Simulation summary

Crystal	Symmetry	Method	Result
VCu2Au8	C2/m	DFT (r2SCAN)	nearest neighbours (Cu–Au) 2.65 Å; nearest neighbours (V–Au) 2.74 Å
MgZr₄Ir₅	No. 123	DFT (r2SCAN)	width of hyperbolic range 0.00 eV; mean interband ε2 from 800 to 2500 nm 31
MgCoTeO6	P312	r2SCAN+U shifted to the HSE06 gap	calculated onset above band gap 0.19 eV; onset of direct absorption at 10 per μm 2.93 eV; direct absorption at 589 nm 0.00 per μm; efficiency of an ideal solar cell 0.5 μm thick by direct absorption 7.6 %
Ba₂CaPt₄Ga₃	No. 115	DFT (r2SCAN)	unscreened plasma energy of free electrons 3.86 eV; least unscreened plasma energy over polarisations 3.15 eV; lowest plasmon 11.97 eV; plasmonic quality −ε1/ε2 at 633 nm 0.30; sunlight absorbed by an opaque piece 44 %; daylight through a 10 nm film 41 %